{"formula": "w-Al0.67Sc0.33N:(Ti,C) with Ti substituting 2.08% of cations and C substituting 2.08% of anions", "case": "zero external stress, random alloy modelled by one Al31Sc16TiCN47 SQS", "xc": "hybrid DFT (HSE06)", "remark": "this method missed its lab check", "calculated band-gap energy (counting any defect levels) [eV]": 3.94}